Simulation summary

| Formula | Symmetry | Case | Functional | Result |
|---|---|---|---|---|
| B2 NiAl | Pm-3m | (110) surface, 16.4 Å film | MACE-MPA-0 (machine-learned potential) | surface energy 1.57 J/m² |
| HfO2 | P42/nmc | (100) surface, 3.6 Å film | revPBE | ionization potential 6.02 eV |